DFT results

PtZn2 (I4/mmm, no. 139) was studied in rMS-RPBEl (remark: doubtful: it includes the strain energy of another functional's geometry), where its E_form equals -0.33 eV atom⁻¹.
Within DFT-r2SCAN, CoIn2Sn (P6_3/mmc, no. 194) (remark: doubtful) is found to have an E_form of 0.24 eV atom⁻¹.
Within vdW-DF, TaTiVSi6 (Fmm2) is found to have an E_form of -0.16 eV atom⁻¹.
CaRuAl2 (P4/mmm) was studied in DFT-PBEsol, where its E_form equals -0.42 eV atom⁻¹.
Within BEEF-vdW, BaMnO6SrTe (F-43m, no. 216) (remark: not the ground state) is found to have an E_form of -2.11 eV atom⁻¹.
Within DFT-PBEsol, Pt2Au (Immm) is found to have an E_form of 0.08 eV atom⁻¹.
HgPb3Te4 (Cmmm, no. 65) was studied in BEEF-vdW, where its E_form equals -0.27 eV atom⁻¹.
Within DFT-r2SCAN, Ca2Sn2GeP (P4mm) is found to have an E_form of -0.59 eV atom⁻¹.
Within MACE-MPA-0 (machine-learned potential), C2Mo3N3Ta2 (P-6m2, no. 187) is found to have an E_form of -0.47 eV atom⁻¹.
Cd5SSe2Te3Zn (Cm, no. 8) was studied in DFT (LDA) (remark: doubtful: it includes the strain energy of another functional's geometry), where its E_form equals -0.46 eV atom⁻¹.
Within vdW-DF-C09, AuF6MgNa (P312, no. 149) is found to have an E_form of -2.27 eV atom⁻¹.
Ga4In2SSe2Te3 (Cm, no. 8) was studied in r²SCAN+D3(BJ), where its E_form equals -0.52 eV atom⁻¹.